Computed values

formula, space group, method, 3d orbital population per Zn atom (occupied states), mean energy of the filled zinc 3d states measured from the Fermi level [eV], 4s orbital population per Ga atom (occupied states), mean energy of the filled gallium 4s states measured from the Fermi level [eV], 4p orbital population per Ga atom (occupied states), mean energy of the filled gallium 4p states measured from the Fermi level [eV]
Ga2 Mg1 Sr1 Zn1, I4̄m2, r²SCAN, 10, -7.15, 1.5, -6.22, 3.2, -1.94